Simulation summary

Task: estimate the BEEF-vdW result for MoAgNi₂ [#119] (fixed MoRuNi₂ cell).
Answer: electronic density of states near the Fermi level (within about 0.2 eV) 1.145 states/eV per atom, average Fermi velocity 2.179 10⁵ m/s and highest spin moment of any atom 0.000 Bohr magnetons

Q: What does DFT (PBEsol) give for geikielite (magnesium titanate) [#148] (+3% equibiaxial strain in (11-20))?
A: The total (electronic + ionic) dielectric constant is 21.1.
Experimentally, unstrained MgTiO3 (R-3) has a static permittivity of 17 (ceramic, at 1 MHz).

Q: What does MACE-MPA-0 (machine-learned potential) give for TiRu₂RhAl₂ [#65] (+2.4% axial strain along [010] at fixed cross-section) (remark: without LO-TO splitting)?
A: The ω_max(Γ) is 300 cm^-1.

Task: estimate the DD-PBE0 result for Tl₂CdPbBr₆ [#146] (fixed Tl₂SrPbBr₆ cell).
Answer: computed direct band gap 4.026 eV

Q: What does rVV10 give for BiSeCl [P3m1]?
A: The lowest zone-center optical phonon frequency (negative if imaginary) is 94.14 cm^-1.

Task: estimate the DFT (r2SCAN) result for MgZn₄Se₄Te [#44].
Answer: formation energy per atom -0.90 eV atom⁻¹

Q: What does PET-OMat-S (machine-learned potential) give for Ta2RuRh [Fm-3m]?
A: The formation energy per atom is -0.24 eV atom⁻¹.

Task: estimate the hybrid DFT (HSE06) result for RbKSc₂S₄ [#187].
Answer: computed direct band gap 3.692 eV